Crystal	Space group	System	Functional	Result
Nb2TiVO8 (niobium titanium vanadium oxide)	Pmmm	-	LAK	net moment 0.22 μB/atom
YSc2In2N5 (yttrium scandium indium nitride)	R-3m	-1% uniaxial strain along [1-100]	MACE-MPA-0+D3(BJ) (machine-learned potential)	energy relative to the unstrained cell 1.176 meV/atom; uniaxial stress, positive in tension -3.051 GPa
PdGe2 (palladium germanide)	Cmce	-	PBEsol	density of states within about 0.4 eV of the Fermi level 0.342 states/eV per atom
AlBN2	Pmma	-	rev-vdW-DF2	energy of formation -0.92 eV/atom